DFT results

Ga (space group Cmcm), (110) surface, 15.7 Å film / SOGGA / calculated band gap: 0.00 eV; vs expt.: bulk Ga (Cmce): band gap 0 eV (a metal, no gap)
monoclinic Hf2IrSi2 (space group C2/m, no. 12), Zn replacing Si (Zn_{Si}), substituted fraction x = 1/12 / r²SCAN / lattice constant a: 8.800 Å / lattice constant b: 8.867 Å / lattice constant c: 4.153 Å / mean distance from the doped site to its 9 nearest neighbours: 2.672 Å / change in volume per atom: 0.340 %
monoclinic CuIn (space group C2/m, no. 12), Hg replacing In (Hg_{In}) (next to 6 Cu and 6 In), substituted fraction x = 1/15 / PBEsol / substitution energy: -0.12 eV
cubic BaNiSb(110) slab (space group P2_13, no. 198), film 9.7 angstroms in thickness / HSE06 / work function: 2.45 eV
tetragonal LaIr2B2C(100) slab (space group I4/mmm, no. 139), film 3.8 angstroms in thickness / r2SCAN+SOC / calculated band gap: 0.00 eV
tetragonal Ir2Ni(001) slab (space group I4/mmm, no. 139), film 16.2 angstroms in thickness / vdW-DF3-opt1 / calculated band gap: 0.00 eV
orthorhombic Sr2MgSb2(100) slab (space group Cmc2_1, no. 36), film 9.5 angstroms in thickness / HISS / calculated band gap: 1.20 eV
monoclinic ordered Hf0.25Zr0.5Ti0.25S2 (space group Pm, no. 6), free-standing 2D crystal, 2 layers thick / optB88-vdW / electron affinity: 5.89 eV